{"compound": "cubic LaCu5", "space_group": "F-43m, No. 216", "system": "at the lattice parameters of LaAg5", "method": "r²SCAN", "calculated band gap [eV]": 0.00, "observed": "unstrained LaCu5 (Haucke compound, P6/mmm): band gap = 0 eV (a metal, no gap)"}